DFT results

With DFT-PBEsol, we obtain for a neutral arsenic vacancy in In₃PAsSb in #156 (calculated in a cell of 24 atoms) (remark: doubtful: the moment doesn't fit the electron count, so bands are partly filled on this k-mesh) a total magnetic moment per cell of 0.539 μ_B and a maximum local spin moment of 0.059 μ_B.

With DFT (LDA), we obtain for a neutral nitrogen vacancy (site 4 of 8) in ordered Ge₂.₅Sn₀.₅N₄ in #6 (calculated in a cell of 28 atoms) (remark: doubtful) a total magnetic moment per cell of 0.001 μ_B and a maximum local spin moment of 0.000 μ_B.

Calculations on a neutral gallium-on-arsenic antisite defect in AlGaPAs in #25 (calculated in a cell of 32 atoms) with DFT (LDA) (remark: doubtful) yield a total magnetic moment per cell of 0.101 μ_B and a maximum local spin moment of 0.013 μ_B.

With DFT-PBEsol, we obtain for a neutral cobalt vacancy (site 1 of 3) in Co₃Li₄OF₈ in #8 (calculated in a cell of 48 atoms) a total magnetic moment per cell of 22 μ_B and a maximum local spin moment of 2.562 μ_B.

Calculations on a neutral magnesium vacancy in B4 magnesia (calculated in a cell of 36 atoms) with DFT-PBEsol yield a total magnetic moment per cell of 2 μ_B and a maximum local spin moment of 0.414 μ_B.

Calculations on substitutional gallium on the germanium site (site 2 of 2) in Zr₃Ge₃N₈ in #5 (1 out of 6) with TPSS yield a total magnetic moment per cell of 1.002 μ_B and a maximum local spin moment of 0.168 μ_B.

With DFT-r2SCAN, we obtain for a neutral cadmium vacancy in cadmium hafnate in #161 (calculated in a cell of 70 atoms) (remark: doubtful: the moment doesn't fit the electron count, so bands are partly filled on this k-mesh) a total magnetic moment per cell of 1.445 μ_B and a maximum local spin moment of 0.078 μ_B.

With DFT-r2SCAN, we obtain for substitutional copper on the zinc site (site 1 of 2) in zinc(II) oxide in #186 (25% Cu doping) a total magnetic moment per cell of 1 μ_B and a maximum local spin moment of 0.619 μ_B.

Calculations on substitutional nitrogen on the oxygen site (3-fold site) in Ti₂CaBaO₆ in #38 (1 out of 18) with DFT-r2SCAN yield a total magnetic moment per cell of 1 μ_B and a maximum local spin moment of 0.507 μ_B.

Calculations on substitutional nitrogen on the oxygen site (4-fold site) in SnZn₂GeO₆ in #146 (1 out of 24) with DFT-r2SCAN yield a total magnetic moment per cell of 1 μ_B and a maximum local spin moment of 0.620 μ_B.

Calculations on a neutral tin vacancy (site 2 of 2) in ordered Sn₀.₇₅Si₀.₂₅O₂ in #71 (calculated in a cell of 36 atoms) with DFT-PBEsol yield a total magnetic moment per cell of 3.929 μ_B and a maximum local spin moment of 0.569 μ_B.

Calculations on substitutional bismuth on the silicon site (site 2 of 2) in ordered Ge₀.₅Si₂.₅N₄ in #82 (1 out of 20) with DFT-PBE yield a total magnetic moment per cell of 1 μ_B and a maximum local spin moment of 0.129 μ_B.

With WC, we obtain for substitutional sulfur on the bromine site in matlockite-type PbFBr (1 out of 8) a total magnetic moment per cell of 1 μ_B and a maximum local spin moment of 0.614 μ_B.

Calculations on Sn substituting for Ta (site 1 of 2) in LiAgTa2O6 in R3 (1 in 8) with DFT-r2SCAN yield a total magnetic moment per cell of 1 μ_B and a maximum local spin moment of 0.157 μ_B.

Calculations on substitutional carbon on the nitrogen site in HfMg₄N₄ in #215 (1 out of 16) with DFT-PBEsol yield a total magnetic moment per cell of 0.998 μ_B and a maximum local spin moment of 0.296 μ_B.

With DFT-PBE, we obtain for substitutional gallium on the germanium site in ilmenite-type zinc metagermanate in #148 (12.5% Ga doping) a total magnetic moment per cell of 0.999 μ_B and a maximum local spin moment of 0.073 μ_B.

With PBE+D3(BJ), we obtain for P substituting for S (site 1 of 3) in Mo2S3Se in P-3m1 (1 in 18) (remark: doubtful) a total magnetic moment per cell of 0.196 μ_B and a maximum local spin moment of 0.033 μ_B.

With DFT-PBEsol, we obtain for a neutral nitrogen vacancy (site 3 of 4) in Ge₂SiN₄ in #9 (calculated in a cell of 28 atoms) (remark: doubtful) a total magnetic moment per cell of 1 μ_B.

Calculations on a neutral Bi vacancy in Bi2Al4O9 in Pbam (30-atom cell) with DFT-r2SCAN yield a total magnetic moment per cell of 1 μ_B and a maximum local spin moment of 0.487 μ_B.

With DFT-HSE06, we obtain for Mn substituting for V (6-fold site) in V2AlO4 in Imma (1 in 8) a total magnetic moment per cell of 22 μ_B and a maximum local spin moment of 4.521 μ_B.

Calculations on the neutral hydrogen interstitial in 2H-aluminum nitride (calculated in a cell of 36 atoms) with DFT-PBEsol yield a total magnetic moment per cell of 1 μ_B and a maximum local spin moment of 0.264 μ_B.

With DFT-PBEsol, we obtain for substitutional phosphorus on the selenium site in Cd₆S₅Se in #156 (1 out of 4) (remark: doubtful: the moment doesn't fit the electron count, so bands are partly filled on this k-mesh) a total magnetic moment per cell of 0.556 μ_B and a maximum local spin moment of 0.145 μ_B.

Calculations on a neutral gallium vacancy in ordered Ga₀.₅Al₀.₅N in #26 (calculated in a cell of 32 atoms) with DFT-PBE yield a total magnetic moment per cell of 3 μ_B and a maximum local spin moment of 0.431 μ_B.

Calculations on a neutral antimony-on-aluminum antisite defect (site 2 of 3) in Al₃In₂AsSb₄ in #8 (calculated in a cell of 30 atoms) with DFT-PBE (remark: doubtful) yield a total magnetic moment per cell of 0.220 μ_B and a maximum local spin moment of 0.017 μ_B.